Computed values

We ran r2SCAN+rVV10 on In3SnI5 in C2/c and found that its mean Bader basin volume (In) is 29.0 Å³, its mean Bader basin volume (Sn) is 26.2 Å³ and its mean Bader basin volume (I) is 44.6 Å³.
We ran r²SCAN on BaCaLa2Ir in P4/mmm and found that its mean Bader basin volume (Ba) is 42.1 Å³, its mean Bader basin volume (Ca) is 19.5 Å³, its mean Bader basin volume (La) is 42.4 Å³ and its mean Bader basin volume (Ir) is 46.7 Å³.
When Ta2FeRu5B2 in P4/mbm is calculated with r²SCAN, the mean Bader basin volume (Ta) is 12.8 Å³, the mean Bader basin volume (Fe) is 10.3 Å³, the mean Bader basin volume (Ru) is 15.3 Å³ and the mean Bader basin volume (B) is 7.1 Å³.
We ran r²SCAN on Y3MgNi2 in P4/mmm and found that its mean Bader basin volume (Y) is 18.1 Å³, its mean Bader basin volume (Mg) is 28.9 Å³ and its mean Bader basin volume (Ni) is 24.8 Å³.
We ran r²SCAN on YSc2Pt3 in P4/mmm and found that its mean Bader basin volume (Y) is 14.5 Å³, its mean Bader basin volume (Sc) is 10.1 Å³ and its mean Bader basin volume (Pt) is 26.1 Å³.
We ran r²SCAN on LaCu3Zn in I4mm and found that its mean Bader basin volume (La) is 22.0 Å³, its mean Bader basin volume (Cu) is 16.5 Å³ and its mean Bader basin volume (Zn) is 16.7 Å³.
When Ca3Cu4Sn4 in Immm is calculated with r²SCAN, the mean Bader basin volume (Ca) is 14.2 Å³, the mean Bader basin volume (Cu) is 18.0 Å³ and the mean Bader basin volume (Sn) is 30.3 Å³.
When La8SiTe4S3 in R-3m is calculated with r2SCAN+rVV10, the mean Bader basin volume (La) is 23.9 Å³, the mean Bader basin volume (Si) is 35.0 Å³, the mean Bader basin volume (Te) is 41.6 Å³ and the mean Bader basin volume (S) is 29.3 Å³.